crystal & space group & method & Ge 4p orbital occupancy per atom & centroid of the occupied Ge 4p PDOS (E$_{VBM}$ = 0) [eV] & O 2p orbital occupancy per atom & centroid of the occupied O 2p PDOS (E$_{VBM}$ = 0) [eV] & F 2p orbital occupancy per atom & centroid of the occupied F 2p PDOS (E$_{VBM}$ = 0) [eV] \\
\hline
SnGeOF2 & C2/m & r2SCAN+rVV10 & 1.2 & -3.58 & 5.0 & -3.86 & 5.6 & -5.01 \\